Simulation summary

According to DFT-r2SCAN, the (0 0 1) monoclinic VMo4 surface in C2/m (5.3 Å thick layer) has an average nearest-neighbor distance of 2.473 Å, a vertical distance between the film's topmost and bottommost nuclei of 4.178 Å and a shortest interatomic contact of 2.410 Å.
At the DFT-PBEsol level, the (1 0 1) tetragonal Mg5Y surface in P4/mmm (6.7 Å thick layer) (remark: doubtful) shows a DOS within ~0.2 eV of EF of 0.938 states/eV per atom.
At the r2SCAN+D3(BJ) level, monoclinic Li2H8AsPC2O6 in P2_1 shows an excess enthalpy over a mechanical mixture of P21/c LiH4PCO3 and P21/c LiH4AsCO3 of 0.655 meV per atom.
At the DFT-HSE06 level, a (10-10) surface slab of ZrNi2Si (≈10-Å-thick layer, indices in the ordered crystal's lattice basis) shows a workfunction of 3.49 eV.
According to DFT-HSE06, a neutral zirconium vacancy defect (13-fold site) in tetragonal Zr4RuPd in P4/mmm (supercell size: 24 atoms, reference: pure elements) (remark: doubtful: it includes the strain energy of another functional's geometry) has an E_form of 4.31 eV.
At the DFT-r2SCAN level, a neutral S-on-Cu antisite in Ba2ThCu2S5 in C2/m (30-atom cell, from the pure elements) shows an E_form of 1.64 eV.
At the DFT-r2SCAN level, Ti4CoZn3 in P4/mmm shows a volume of 14.6 A^3/atom.
According to DFT-HSE06, rhombohedral Cs2Cu3HfF12 in R-3m (remark: not the ground state) has a calculated highest occupied to lowest unoccupied eigenvalue gap of 4.246 eV and a highest spin moment of any atom of 0.846 Bohr magnetons.
At the PET-MAD-S 1.6 (machine-learned potential) level, a neutral germanium vacancy defect (5-fold site) in tetragonal SrZn4Ge3 in P4/mmm (supercell size: 32 atoms, reference: pure elements) shows an E_form of 1.21 eV.
According to vdW-DF3-opt2, a silver-on-indium substitution in tetragonal RuIn2 in P4/mmm (1/16 substitution) (remark: doubtful: it includes the strain energy of another functional's geometry) has an energy of substitution of 0.60 eV.
At the DFT-HSE06 level, cubic AuSnSb in F-43m shows a calculated band gap of 0.00 eV.
At the DFT-r2SCAN level, the (11-20) rhombohedral Sc2PBi surface in R3m (5.6 Å thick layer) shows an average nearest-neighbor distance of 2.635 Å, a vertical distance between the film's topmost and bottommost nuclei of 4.320 Å and a shortest interatomic contact of 2.507 Å.
At the DFT-PBEsol level, the (1 0 0) orthorhombic ordered Ta0.5Nb1.5C surface in Pmn2_1 (6.1 Å thick layer) shows a DOS within ~0.2 eV of EF of 0.810 states/eV per atom.
At the DFT-HSE06 level, the (0 0 1) orthorhombic Cs2MnSnTe4 surface in Fddd (12.7 Å thick layer) shows a total magnetic moment per atom of 0.62 Bohr magnetons per atom.
According to HSE12s, the (1 0 0) orthorhombic LaZn5Ga2 surface in Immm (10.1 Å thick layer) has a calculated band gap of 0.00 eV.
Experiment gives undoped HfSiO4 (amorphous) a band gap of 6.0 eV. According to DFT-HSE06, Ag substituting for Si in HfSiO4 in I41/amd (1 in 6) has a calculated largest eigenvalue gap in the neighborhood of the Fermi level of 3.694 eV, a calculated highest occupied to lowest unoccupied eigenvalue gap of 2.055 eV, a cell spin magnetic moment of 1 Bohr magnetons and a highest spin moment of any atom of 0.369 Bohr magnetons.